Formula	Symmetry	Case	Functional	Calculated band gap [eV]
Si3Ge2Sn	I-4m2	-2.4% uniaxial strain along [001]	r²SCAN+rVV10	0.22
Si₂C₃	I4̄m2, #119	pressure: 5 GPa	GGA-PBEsol	0.95
CaPtN	P4/mmm, #123	-	HSE06 hybrid DFT	0.00
TaSn3S5Te3	Pm	-	HSE06 hybrid DFT	0.00
SnGe	C2/m	-	WC	0.00
AlNbO₄ (aluminium niobate)	F4̄3m, #216	-	HSE06 hybrid DFT	6.60
ZnIn₂GeN₄	I4̄2m, #121	-	HSE06 hybrid DFT	1.54
LiAgAl₂S₄	I4̄, #82	using the LiAgAl₂Se₄ cell parameters	HSEsol	3.31
ZrNbMo	Imma	-	HSE06 hybrid DFT	0.00
FrCsPb₂F₆	Fm3̄m, #225	-2.4% biaxial (111) strain at constant perpendicular cell length	HSE06 hybrid DFT	3.65
SrPbSn₂O₆	R3, #146	[0001] axis strained uniaxially by +0.8%	DD-r²SCANH+SOC	4.41
TaPdRhAl	I4/mmm, #139	-	HSEsol	0.00